DFT results

Q: What does r2SCANh give for wurtzite zinc(II) sulfide (space group P6_3mc, hexagonal)?
A: The calculated direct band gap is 3.45 eV, the density is 4.13 g/cm³ and the E_compound − E_competing phases is -618 meV atom⁻¹.
Experimentally, it has a band gap of 3.91 eV (2H, 2 K, gap at Gamma) and a density of 4.09 g/cm³ (wurtzite 2H, X-ray density).